Computed values

formula & system & method & remark & ΔE(O_i) relative to the most stable O state there [eV] \\
\hline
O diffusion along the Cu(111)/Ti(0001) coincidence interface & 4:3 interface supercell, azimuthal rotation 30°, misfit strain of -0.6% and -0.6% taken up by Ti & RPBE & the same calculation in r2SCAN missed its lab check; an idealized interface; the defect probably lies lower away from the interface; a lower state lies just beyond the searched zone & 0.00 \\